First-principles data

Calculations on tetragonal Ni3AuZn2 in P4/mmm with DFT-r2SCAN yield a nearest-neighbour Ni–Zn distance of 2.44 angstrom and a nearest-neighbour Ni–Au distance of 2.67 angstrom.
With DFT-r2SCAN, we obtain for orthorhombic CuSnAs2 in Pmn21 an enthalpy of formation of 0.0 eV per atom.